Computed values

Compound  Symmetry  System  Theory  Remark  Result
Mn-Fe-Pd compound Mn3FePd4  P2/m  +0.5% biaxial strain in the (001) plane  GGA-PBEsol  -  net magnetization 2.03 μB per atom
copper magnesium aluminum selenide (CuMgAlSe3)  Cm  -  SevenNet-l3i5 (machine-learned potential)  -  V/N 23.8 Å3/atom
strontium iron oxide (Sr2Fe3O5)  Cmmm  spins ferromagnetic  r²SCAN  -  net magnetization 1.12 μB per atom
Al2CuS3I  Cm  -  r²SCAN  -  me* 0.52 mₑ
SrMg2NiF8  P2/m  -  MACE-MPA-0 (machine-learned potential)  -  V/N 13.4 Å3/atom
HfSrN2O8  P-3  -  MACE-MPA-0 (machine-learned potential)  -  V/N 12.1 Å3/atom
SrAg4CS  P-6m2  -  r²SCAN  -  V/N 21.1 Å3/atom
magnesium tungsten molybdenum nitride (Mg2WMoN4)  P-6m2  -  SevenNet-0 (machine-learned potential)  without LO-TO splitting  maximum zone-center phonon frequency (no LO-TO splitting) 798 1/cm